r2SCAN meta-GGA run on amorphous oxide of In and Zn in the atomic ratio 1:2, Zn atom (bonded to 4 O; 3.37 Å from the defect) at an O vacancy holding one H (charge -1; as H on metal; the missing O was bonded to 3 In and 1 Zn; nearest metals In at 2.2 Å, In at 2.2 Å, Zn at 2.3 Å, In at 2.3 Å and In at 3.1 Å) (remark: not checked against measurements; a learned potential made the glass; it may ionize in a larger cell; metals trap two of the electrons, and in HSE06 such forms are almost never as stable as charge +1; without the cell's charged background, about 0.2 eV higher per unit of positive charge; with the core hole its sign may differ) finished: Zn 1s binding energy shift without final-state effects, relative to the Zn average in the defect-free film = 0.02 eV, change in the atom's initial-state Zn 1s binding energy on introducing the defect = 0.05 eV
r2SCAN meta-GGA run on amorphous oxide of Ga and Zn in the atomic ratio 2:1, Zn atom (bonded to 4 O; 3.19 Å from the defect) at interstitial H (charge -1; as a hydroxyl; nearest metals Ga at 2.5 Å, Ga at 2.5 Å, Ga at 2.6 Å, Ga at 3.0 Å and Ga at 3.1 Å) (remark: not checked against measurements; a learned potential made the glass; metals trap two of the electrons; includes a lasting rearrangement of the glass; without the cell's charged background, about 0.2 eV higher per unit of positive charge; with the core hole its sign may differ) finished: Zn 1s binding energy shift without final-state effects, relative to the Zn average in the defect-free film = -0.26 eV, change in the atom's initial-state Zn 1s binding energy on introducing the defect = -0.02 eV
r2SCAN meta-GGA run on amorphous In-Ga-Zn oxide (In:Ga:Zn = 1:3:6), Zn atom (bonded to 4 O; 2.48 Å from the defect) at interstitial H (charge -1; as H on metal; nearest metals Zn at 1.7 Å, Ga at 1.7 Å, Zn at 2.5 Å, Zn at 2.9 Å and Zn at 3.1 Å) (remark: not checked against measurements; a learned potential made the glass; usually not the lowest form at this charge; without the cell's charged background, about 0.2 eV higher per unit of positive charge; with the core hole its sign may differ) finished: Zn 1s binding energy shift without final-state effects, relative to the Zn average in the defect-free film = -0.03 eV, change in the atom's initial-state Zn 1s binding energy on introducing the defect = 0.04 eV
r2SCAN meta-GGA run on amorphous oxide of In and Zn in the atomic ratio 1:3, Zn atom (bonded to 4 O; 3.29 Å from the defect) at two interstitial H from a split H2 (charge 0; as one H on metal and a hydroxyl; the metals nearest to either H are Zn at 1.6 Å, Zn at 1.7 Å, Zn at 2.5 Å, Zn at 2.5 Å and In at 2.7 Å) (remark: not checked against measurements; a learned potential made the glass; includes a lasting rearrangement of the glass; with the core hole its sign may differ) finished: Zn 1s binding energy shift without final-state effects, relative to the Zn average in the defect-free film = -0.29 eV, change in the atom's initial-state Zn 1s binding energy on introducing the defect = 0.00 eV
r2SCAN meta-GGA run on amorphous oxide of In and Zn in the atomic ratio 1:5, Zn atom (bonded to 4 O; 3.89 Å from the defect) at an O vacancy holding one H (charge +1; as H on metal; the missing O was bonded to 4 Zn; nearest metals Zn at 1.9 Å, Zn at 2.0 Å, Zn at 2.2 Å, Zn at 2.3 Å and Zn at 2.7 Å) (remark: not checked against measurements; a learned potential made the glass; without the cell's charged background, about 0.2 eV higher per unit of positive charge; with the core hole its sign may differ) finished: Zn 1s binding energy shift without final-state effects, relative to the Zn average in the defect-free film = 0.39 eV, change in the atom's initial-state Zn 1s binding energy on introducing the defect = -0.08 eV
r2SCAN meta-GGA run on amorphous In-Ga-Zn oxide (In:Ga:Zn = 5:1:6), Zn atom (bonded to 4 O; 2.85 Å from the defect) at an O vacancy holding one H (charge +1; as H on metal; the missing O was bonded to 2 In and 2 Zn; nearest metals In at 1.8 Å, In at 2.1 Å, Zn at 2.4 Å, Zn at 2.7 Å and Zn at 2.9 Å) (remark: not checked against measurements; a learned potential made the glass; includes a lasting rearrangement of the glass; without the cell's charged background, about 0.2 eV higher per unit of positive charge; with the core hole its sign may differ) finished: Zn 1s binding energy shift without final-state effects, relative to the Zn average in the defect-free film = 0.34 eV, change in the atom's initial-state Zn 1s binding energy on introducing the defect = 0.11 eV
r2SCAN meta-GGA run on amorphous Ga-Zn oxide (Ga:Zn = 1:5), Zn atom (bonded to 4 O; 2.43 Å from the defect) at an O vacancy holding two H (charge +2; as one H on metal and a hydroxyl; the missing O was bonded to 1 Ga and 3 Zn; nearest metals Ga at 1.7 Å, Zn at 2.1 Å, Zn at 2.1 Å, Zn at 2.3 Å and Zn at 3.4 Å) (remark: not checked against measurements; a learned potential made the glass; without the cell's charged background, about 0.2 eV higher per unit of positive charge; with the core hole its sign may differ) finished: Zn 1s binding energy shift without final-state effects, relative to the Zn average in the defect-free film = -0.33 eV, change in the atom's initial-state Zn 1s binding energy on introducing the defect = -0.02 eV
r2SCAN meta-GGA run on amorphous oxide of Ga and Zn in the atomic ratio 1:1, Zn atom (bonded to 4 O; 3.95 Å from the defect) at an O vacancy holding two H (charge +2; as one H on metal and a hydroxyl; the missing O was bonded to 2 Ga and 1 Zn; nearest metals Zn at 1.7 Å, Ga at 1.8 Å, Ga at 3.0 Å, Ga at 3.1 Å and Ga at 3.6 Å) (remark: not checked against measurements; a learned potential made the glass; includes a lasting rearrangement of the glass; without the cell's charged background, about 0.2 eV higher per unit of positive charge; with the core hole its sign may differ) finished: Zn 1s binding energy shift without final-state effects, relative to the Zn average in the defect-free film = -0.31 eV, change in the atom's initial-state Zn 1s binding energy on introducing the defect = -0.12 eV
r2SCAN meta-GGA run on amorphous oxide of Ga and Zn in the atomic ratio 1:2, Zn atom (bonded to 4 O; 2.34 Å from the defect) at interstitial H (charge -1; as a hydroxyl; nearest metals Zn at 2.3 Å, Zn at 2.4 Å, Zn at 2.4 Å, Zn at 2.7 Å and Ga at 2.9 Å) (remark: not checked against measurements; a learned potential made the glass; it may ionize in a larger cell; metals trap two of the electrons, and in HSE06 such forms are almost never as stable as charge +1; includes a lasting rearrangement of the glass; without the cell's charged background, about 0.2 eV higher per unit of positive charge; with the core hole its sign may differ) finished: Zn 1s binding energy shift without final-state effects, relative to the Zn average in the defect-free film = 0.14 eV, change in the atom's initial-state Zn 1s binding energy on introducing the defect = 0.33 eV
r2SCAN meta-GGA run on amorphous In-Ga-Zn oxide (In:Ga:Zn = 2:1:3), Zn atom (bonded to 4 O; 3.77 Å from the defect) at interstitial H (charge -1; as H on metal; nearest metals In at 1.8 Å, Ga at 1.9 Å, Zn at 2.5 Å, Zn at 3.2 Å and In at 3.3 Å) (remark: not checked against measurements; a learned potential made the glass; usually not the lowest form at this charge; includes a lasting rearrangement of the glass; without the cell's charged background, about 0.2 eV higher per unit of positive charge; with the core hole its sign may differ) finished: Zn 1s binding energy shift without final-state effects, relative to the Zn average in the defect-free film = -0.04 eV, change in the atom's initial-state Zn 1s binding energy on introducing the defect = -0.03 eV
r2SCAN meta-GGA run on amorphous phase of In-Ga-Zn-O with 2:1:2 cation stoichiometry, Zn atom (bonded to 4 O; 3.87 Å from the defect) at interstitial H (charge -1; as a hydroxyl; nearest metals Zn at 2.6 Å, Zn at 2.7 Å, In at 2.7 Å, Ga at 3.0 Å and Zn at 3.2 Å) (remark: not checked against measurements; a learned potential made the glass; it may ionize in a larger cell; metals trap two of the electrons, and in HSE06 such forms are almost never as stable as charge +1; includes a lasting rearrangement of the glass; without the cell's charged background, about 0.2 eV higher per unit of positive charge; with the core hole its sign may differ) finished: Zn 1s binding energy shift without final-state effects, relative to the Zn average in the defect-free film = -0.10 eV, change in the atom's initial-state Zn 1s binding energy on introducing the defect = -0.25 eV
r2SCAN meta-GGA run on amorphous In-Ga-Zn oxide (In:Ga:Zn = 4:2:3), Zn atom (bonded to 4 O; 3.64 Å from the defect) at an O vacancy (charge 0; the missing O was bonded to 1 In, 1 Ga and 1 Zn; nearest metals Ga at 1.7 Å, Zn at 1.9 Å, In at 2.4 Å, Zn at 3.0 Å and Zn at 3.5 Å) (remark: not checked against measurements; a learned potential made the glass; with the core hole its sign may differ) finished: Zn 1s binding energy shift without final-state effects, relative to the Zn average in the defect-free film = -0.24 eV, change in the atom's initial-state Zn 1s binding energy on introducing the defect = 0.05 eV
r2SCAN meta-GGA run on amorphous In-Ga-Zn oxide (In:Ga:Zn = 3:2:1), Zn atom (bonded to 4 O; 2.64 Å from the defect) at interstitial H (charge -1; as a hydroxyl; nearest metals Ga at 2.5 Å, In at 2.6 Å, Zn at 2.6 Å, Zn at 3.0 Å and In at 3.1 Å) (remark: not checked against measurements; a learned potential made the glass; it may ionize in a larger cell; metals trap two of the electrons, and in HSE06 such forms are almost never as stable as charge +1; includes a lasting rearrangement of the glass; without the cell's charged background, about 0.2 eV higher per unit of positive charge; with the core hole its sign may differ) finished: Zn 1s binding energy shift without final-state effects, relative to the Zn average in the defect-free film = 0.02 eV, change in the atom's initial-state Zn 1s binding energy on introducing the defect = 0.12 eV
r2SCAN meta-GGA run on amorphous phase of In-Ga-Zn-O with 1:1:4 cation stoichiometry, Zn atom (bonded to 4 O; 3.07 Å from the defect) at an O vacancy holding two H (charge +2; as one H on metal and a hydroxyl; the missing O was bonded to 2 In and 2 Zn; nearest metals In at 1.9 Å, Zn at 2.1 Å, Zn at 2.2 Å, Ga at 3.1 Å and In at 3.2 Å) (remark: not checked against measurements; a learned potential made the glass; without the cell's charged background, about 0.2 eV higher per unit of positive charge; with the core hole its sign may differ) finished: Zn 1s binding energy shift without final-state effects, relative to the Zn average in the defect-free film = -0.06 eV, change in the atom's initial-state Zn 1s binding energy on introducing the defect = 0.00 eV
r2SCAN meta-GGA run on InGaZnO4 quenched into the amorphous state at 270 K ps⁻¹, Zn atom (bonded to 4 O; to 3 O without the defect; 3.43 Å from the defect) at an O vacancy with one H 4.0 Å away (charge -1; as H on metal; the missing O was bonded to 2 In and 1 Ga; the metals nearest to the vacant site are Zn at 1.7 Å, In at 2.0 Å, In at 2.5 Å, Zn at 3.0 Å and Ga at 3.5 Å) (remark: not checked against measurements; a learned potential made the glass; it may ionize in a larger cell; metals trap two of the electrons, and in HSE06 such forms are almost never as stable as charge +1; without the cell's charged background, about 0.2 eV higher per unit of positive charge; with the core hole its sign may differ) finished: Zn 1s binding energy shift without final-state effects, relative to the Zn average in the defect-free film = -0.48 eV, change in the atom's initial-state Zn 1s binding energy on introducing the defect = -1.18 eV
r2SCAN meta-GGA run on amorphous phase of In-Ga-Zn-O with 1:1:2 cation stoichiometry, Zn atom (bonded to 4 O; 3.95 Å from the defect) at interstitial H (charge +1; as a hydroxyl; nearest metals Ga at 2.4 Å, Zn at 2.5 Å, Ga at 2.7 Å, Zn at 2.8 Å and In at 2.9 Å) (remark: not checked against measurements; a learned potential made the glass; without the cell's charged background, about 0.2 eV higher per unit of positive charge; with the core hole its sign may differ) finished: Zn 1s binding energy shift without final-state effects, relative to the Zn average in the defect-free film = -0.09 eV, change in the atom's initial-state Zn 1s binding energy on introducing the defect = 0.01 eV
r2SCAN meta-GGA run on amorphous oxide of In and Zn in the atomic ratio 1:1, Zn atom (bonded to 4 O; 2.53 Å from the defect) at an O vacancy holding two H (charge 0; as two H on metals; the missing O was bonded to 3 In; nearest metals In at 1.9 Å, In at 2.3 Å, In at 2.4 Å, Zn at 3.2 Å and Zn at 3.3 Å) (remark: not checked against measurements; a learned potential made the glass; includes a lasting rearrangement of the glass; with the core hole its sign may differ) finished: Zn 1s binding energy shift without final-state effects, relative to the Zn average in the defect-free film = 0.12 eV, change in the atom's initial-state Zn 1s binding energy on introducing the defect = -0.13 eV
r2SCAN meta-GGA run on amorphous In-Ga-Zn oxide (In:Ga:Zn = 1:4:1), Zn atom (bonded to 4 O; 3.28 Å from the defect) at interstitial H (charge -1; as H on metal; nearest metals In at 1.8 Å, Ga at 2.2 Å, Ga at 2.5 Å, Ga at 2.7 Å and In at 2.8 Å) (remark: not checked against measurements; a learned potential made the glass; usually not the lowest form at this charge; includes a lasting rearrangement of the glass; without the cell's charged background, about 0.2 eV higher per unit of positive charge; with the core hole its sign may differ) finished: Zn 1s binding energy shift without final-state effects, relative to the Zn average in the defect-free film = -0.07 eV, change in the atom's initial-state Zn 1s binding energy on introducing the defect = -0.43 eV
r2SCAN meta-GGA run on amorphous oxide of In and Zn in the atomic ratio 2:1, Zn atom (bonded to 4 O; to 5 O without the defect; 3.68 Å from the defect) at an O vacancy (charge +2; the missing O was bonded to 3 In and 1 Zn; nearest metals Zn at 2.1 Å, In at 2.4 Å, In at 2.5 Å, In at 3.0 Å and Zn at 3.7 Å) (remark: not checked against measurements; a learned potential made the glass; includes a lasting rearrangement of the glass; without the cell's charged background, about 0.2 eV higher per unit of positive charge; with the core hole its sign may differ) finished: Zn 1s binding energy shift without final-state effects, relative to the Zn average in the defect-free film = -0.14 eV, change in the atom's initial-state Zn 1s binding energy on introducing the defect = 0.04 eV
r2SCAN meta-GGA run on amorphous phase of In-Ga-Zn-O with 3:1:2 cation stoichiometry, Zn atom (bonded to 4 O; 2.46 Å from the defect) at interstitial H (charge -1; as a hydroxyl; nearest metals Ga at 2.3 Å, Zn at 2.5 Å, In at 2.6 Å, In at 2.8 Å and Zn at 2.8 Å) (remark: not checked against measurements; a learned potential made the glass; it may ionize in a larger cell; metals trap two of the electrons, and in HSE06 such forms are almost never as stable as charge +1; without the cell's charged background, about 0.2 eV higher per unit of positive charge; with the core hole its sign may differ) finished: Zn 1s binding energy shift without final-state effects, relative to the Zn average in the defect-free film = 0.06 eV, change in the atom's initial-state Zn 1s binding energy on introducing the defect = 0.28 eV
r2SCAN meta-GGA run on amorphous In-Ga-Zn oxide (In:Ga:Zn = 1:3:2), Zn atom (bonded to 4 O and 1 H; to 4 O without the defect; 1.67 Å from the defect) at an O vacancy holding one H (charge +1; as H on metal; the missing O was bonded to 2 Ga and 2 Zn; nearest metals Zn at 1.7 Å, Ga at 1.9 Å, Ga at 2.3 Å, Zn at 2.4 Å and Ga at 3.4 Å) (remark: not checked against measurements; a learned potential made the glass; without the cell's charged background, about 0.2 eV higher per unit of positive charge; with the core hole its sign may differ) finished: Zn 1s binding energy shift without final-state effects, relative to the Zn average in the defect-free film = 0.47 eV, change in the atom's initial-state Zn 1s binding energy on introducing the defect = 0.47 eV
r2SCAN meta-GGA run on amorphous In-Ga-Zn oxide (In:Ga:Zn = 1:2:1), Zn atom (bonded to 5 O; to 4 O without the defect; 3.47 Å from the defect) at an O vacancy holding one H (charge +1; as H on metal; the missing O was bonded to 2 Ga and 1 Zn; nearest metals Ga at 1.6 Å, Zn at 2.6 Å, Ga at 2.7 Å, Ga at 2.9 Å and Ga at 3.1 Å) (remark: not checked against measurements; a learned potential made the glass; without the cell's charged background, about 0.2 eV higher per unit of positive charge; with the core hole its sign may differ) finished: Zn 1s binding energy shift without final-state effects, relative to the Zn average in the defect-free film = 0.04 eV, change in the atom's initial-state Zn 1s binding energy on introducing the defect = 0.08 eV
r2SCAN meta-GGA run on amorphous phase of In-Ga-Zn-O with 2:3:1 cation stoichiometry, Zn atom (bonded to 4 O; 3.03 Å from the defect) at an O vacancy holding one H (charge +1; as H on metal; the missing O was bonded to 2 In and 1 Ga; nearest metals Ga at 1.9 Å, In at 1.9 Å, In at 2.5 Å, Ga at 2.9 Å and Zn at 3.0 Å) (remark: not checked against measurements; a learned potential made the glass; without the cell's charged background, about 0.2 eV higher per unit of positive charge; with the core hole its sign may differ) finished: Zn 1s binding energy shift without final-state effects, relative to the Zn average in the defect-free film = 0.60 eV, change in the atom's initial-state Zn 1s binding energy on introducing the defect = 0.47 eV